orthorhombic SrSiO2(OH)2 [P2_12_12_1, no. 19] by a search for surface states (r2SCAN) (remark: may differ on a face or cut of like energy) => calculated combined extension of occupied and unoccupied surface states into the gap 0.65 eV, calculated band gap narrowing due to occupied surface states 0.42 eV, calculated band gap narrowing due to unoccupied surface states 0.22 eV
Sr2SiO4 [Pnma] by a search for surface states (r2SCAN) (remark: may differ on a face or cut of like energy) => calculated combined extension of occupied and unoccupied surface states into the gap 1.05 eV, calculated band gap narrowing due to occupied surface states 0.42 eV, calculated band gap narrowing due to unoccupied surface states 0.63 eV
alpha′-digallium trisulfide [Cc, no. 9] by a search for surface states (r2SCAN) => calculated combined extension of occupied and unoccupied surface states into the gap 0.05 eV, calculated band gap narrowing due to occupied surface states 0.01 eV, calculated band gap narrowing due to unoccupied surface states 0.04 eV
Ga2Si2O7 [P21/c] by a search for surface states (r2SCAN) (remark: may differ on a face or cut of like energy; a learned potential puts a cut that couldn't be used 0.24 J/m² lower) => calculated combined extension of occupied and unoccupied surface states into the gap 0.35 eV, calculated band gap narrowing due to occupied surface states 0.35 eV, calculated band gap narrowing due to unoccupied surface states 0.00 eV
orthorhombic CuAlTe2 (copper aluminium ditelluride) [Pmc2_1, no. 26] by a search for surface states (r2SCAN) => calculated combined extension of occupied and unoccupied surface states into the gap 0.00 eV, calculated band gap narrowing due to occupied surface states 0.00 eV, calculated band gap narrowing due to unoccupied surface states 0.00 eV
cubic Sr3PbSe4 [Pm-3m, no. 221] by a search for surface states (r2SCAN+rVV10) => calculated combined extension of occupied and unoccupied surface states into the gap 0.42 eV, calculated band gap narrowing due to occupied surface states 0.42 eV, calculated band gap narrowing due to unoccupied surface states 0.00 eV
calcite-type gallium orthoborate by a search for surface states (r2SCAN) => calculated combined extension of occupied and unoccupied surface states into the gap 1.01 eV, calculated band gap narrowing due to occupied surface states 0.73 eV, calculated band gap narrowing due to unoccupied surface states 0.28 eV
orthorhombic GaPO4 (gallium(III) phosphate) [Pbca, no. 61] by a search for surface states (r2SCAN) => calculated combined extension of occupied and unoccupied surface states into the gap 0.28 eV, calculated band gap narrowing due to occupied surface states 0.28 eV, calculated band gap narrowing due to unoccupied surface states 0.00 eV
tetragonal Mg2ZnBeTe4 [I-4, no. 82] by a search for surface states (r2SCAN+rVV10) => calculated combined extension of occupied and unoccupied surface states into the gap 0.11 eV, calculated band gap narrowing due to occupied surface states 0.00 eV, calculated band gap narrowing due to unoccupied surface states 0.11 eV
chernovite (yttrium orthoarsenate) by a search for surface states (r2SCAN) => calculated combined extension of occupied and unoccupied surface states into the gap 0.41 eV, calculated band gap narrowing due to occupied surface states 0.41 eV, calculated band gap narrowing due to unoccupied surface states 0.00 eV
orthorhombic CuAlTeS [I2_12_12_1, no. 24] by a search for surface states (r2SCAN) => calculated combined extension of occupied and unoccupied surface states into the gap 0.00 eV, calculated band gap narrowing due to occupied surface states 0.00 eV, calculated band gap narrowing due to unoccupied surface states 0.00 eV
monoclinic Ca2BiI [C2/c, no. 15] by a search for surface states (r2SCAN) (remark: may differ on a face or cut of like energy; a narrow gap among heavy atoms, without spin-orbit coupling) => calculated combined extension of occupied and unoccupied surface states into the gap 0.01 eV, calculated band gap narrowing due to occupied surface states 0.00 eV, calculated band gap narrowing due to unoccupied surface states 0.01 eV
Ga2Ge2O7 [P21/c] by a search for surface states (r2SCAN) => calculated combined extension of occupied and unoccupied surface states into the gap 0.13 eV, calculated band gap narrowing due to occupied surface states 0.13 eV, calculated band gap narrowing due to unoccupied surface states 0.00 eV
tetragonal AgMg2AlTe4 [I-42m, no. 121], face: (1 0 2) by a search for surface states (r2SCAN+rVV10) => calculated combined extension of occupied and unoccupied surface states into the gap 0.36 eV, calculated band gap narrowing due to occupied surface states 0.17 eV, calculated band gap narrowing due to unoccupied surface states 0.19 eV
orthorhombic InS (indium(II) sulfide) [Pnnm, no. 58] by a search for surface states (r2SCAN) (remark: may differ on a face or cut of like energy) => calculated combined extension of occupied and unoccupied surface states into the gap 0.30 eV, calculated band gap narrowing due to occupied surface states 0.27 eV, calculated band gap narrowing due to unoccupied surface states 0.03 eV
monoclinic Zn5BeGa2Al10O24 [C2, no. 5] by a search for surface states (r2SCAN) => calculated combined extension of occupied and unoccupied surface states into the gap 0.65 eV, calculated band gap narrowing due to occupied surface states 0.46 eV, calculated band gap narrowing due to unoccupied surface states 0.19 eV
Al2GeTe [I-42d] by a search for surface states (r2SCAN) (remark: may differ on a face or cut of like energy) => calculated combined extension of occupied and unoccupied surface states into the gap 0.49 eV, calculated band gap narrowing due to occupied surface states 0.01 eV, calculated band gap narrowing due to unoccupied surface states 0.49 eV
orthorhombic InPO4 (indium orthophosphate) [Pnma, no. 62] by a search for surface states (r2SCAN) => calculated combined extension of occupied and unoccupied surface states into the gap 0.96 eV, calculated band gap narrowing due to occupied surface states 0.46 eV, calculated band gap narrowing due to unoccupied surface states 0.50 eV
BaMg3Ga2Ge2O10Cl2 [C2] by a search for surface states (r2SCAN) => calculated combined extension of occupied and unoccupied surface states into the gap 0.24 eV, calculated band gap narrowing due to occupied surface states 0.24 eV, calculated band gap narrowing due to unoccupied surface states 0.00 eV
monoclinic Be4ZrN4 [C2/c, no. 15] by a search for surface states (r2SCAN) => calculated combined extension of occupied and unoccupied surface states into the gap 0.00 eV, calculated band gap narrowing due to occupied surface states 0.00 eV, calculated band gap narrowing due to unoccupied surface states 0.00 eV
tetragonal MgZnSi2As4 [I-4, no. 82] by a search for surface states (r2SCAN+rVV10) (remark: may differ on a face or cut of like energy) => calculated combined extension of occupied and unoccupied surface states into the gap 0.59 eV, calculated band gap narrowing due to occupied surface states 0.00 eV, calculated band gap narrowing due to unoccupied surface states 0.59 eV
triclinic Sc4Sn3O12 [P-1, no. 2] by a search for surface states (r2SCAN) (remark: may differ on a face or cut of like energy) => calculated combined extension of occupied and unoccupied surface states into the gap 0.52 eV, calculated band gap narrowing due to occupied surface states 0.30 eV, calculated band gap narrowing due to unoccupied surface states 0.23 eV
monoclinic BeSi4O9 [C2, no. 5] by a search for surface states (r2SCAN) (remark: may differ on a face or cut of like energy) => calculated combined extension of occupied and unoccupied surface states into the gap 0.73 eV, calculated band gap narrowing due to occupied surface states 0.33 eV, calculated band gap narrowing due to unoccupied surface states 0.40 eV
trigonal SrMg2As2 [P-3m1, no. 164], face: (0 1 1), atoms: as cut by a search for surface states (r2SCAN) => calculated combined extension of occupied and unoccupied surface states into the gap 0.07 eV, calculated band gap narrowing due to occupied surface states 0.01 eV, calculated band gap narrowing due to unoccupied surface states 0.06 eV